DFT results

Compound; Space group; Method; Result
V6CoAs; Pm-3; r2SCAN; "nearest-neighbour V–V distance 2.29 angstrom; minimum V–Co interatomic distance 2.60 angstrom; minimum V–As interatomic distance 2.63 angstrom"
Ag6Mg6La; Immm, orthorhombic; r2SCAN; "interband contribution to ε2 at 3 eV 5.5; interband contribution to ε2 at 5 eV 3.9"
Cu13Zn3; P-6m2; r2SCAN; volume 11.8 Å³/atom
Zr2NbGe; P4/mmm; r2SCAN; "⟨V_Bader⟩(Zr) 16.2 Å3; ⟨V_Bader⟩(Nb) 22.1 Å3; ⟨V_Bader⟩(Ge) 22.8 Å3"
Fe3TlF9; Amm2, orthorhombic; r²SCAN+U shifted to the HSE06 gap; "calculated optical absorption onset relative to Eg 0.09 eV; energy at which direct absorption first reaches 10 per micrometre 3.39 eV; linear absorption coefficient (direct transitions, 589 nm) 0.19 per μm; photovoltaic efficiency limit of a 0.5 μm film from direct optical transitions 6.3 %"
NiRh5Al4; P4/mmm; r2SCAN; volume 13.1 Å³/atom
C10H14F3NO3S; P21, monoclinic; r²SCAN+rVV10; "N 2p PDOS per atom integrated over occupied states 3.8; centre of gravity of the occupied N 2p states with respect to the top of the valence band -4.82 eV; S 3p PDOS per atom integrated over occupied states 2.6; centre of gravity of the occupied S 3p states with respect to the top of the valence band -4.81 eV; F 2p PDOS per atom integrated over occupied states 5.1; centre of gravity of the occupied F 2p states with respect to the top of the valence band -6.75 eV"
CrBiCaO5; P21/c, monoclinic; r²SCAN+U; heat of formation -2.14 eV per atom
ZrMnRbSe3; Cmcm, orthorhombic; r²SCAN+rVV10; "site-projected magnetic moment of Mn 3.90 μ_B; site-projected magnetic moment of Zr -0.30 μ_B"
ordered Sn0.5Ge0.5Se; P21/m, monoclinic; r²SCAN+rVV10; heat of formation -0.29 eV per atom
MnSrKI5; C2/c, monoclinic; r²SCAN+U+rVV10; "mean net atomic charge of K from Bader analysis 0.86 e; mean net atomic charge of Sr from Bader analysis 1.55 e; mean net atomic charge of Mn from Bader analysis 1.18 e; mean net atomic charge of I from Bader analysis -0.72 e"
Ca2Sr; P-3m1, trigonal; r2SCAN; "⟨V_Bader⟩(Sr) 40.3 Å3; ⟨V_Bader⟩(Ca) 50.9 Å3"